Crystal, Space group, Case, Functional, Theoretical energy band gap [eV]
Sn2O3, P21/c, on the lattice of Pb2O3, HSE06@PBE, 1.83
Mg4HfTiO8, P222_1, "+2.4% (001) biaxial strain, out-of-plane dimension fixed", r2SCAN meta-GGA, 4.00